DFT results

r2SCAN meta-GGA run on scandium tantalum niobium oxide Sc₂TaNbO₈ (space group P1, no. 1) (remark: doubtful: it includes the strain energy of another functional's geometry) finished: mixing energy relative to ScTaO₄ and ScNbO₄ in the Pc structure = 0.273 meV/atom